DFT results

Crystal & Space group & System & Functional & Workfunction [eV] \\
\hline
Mn2Pt5Ge & Pbam & (010) surface & r2SCAN+rVV10 & 5.1 \\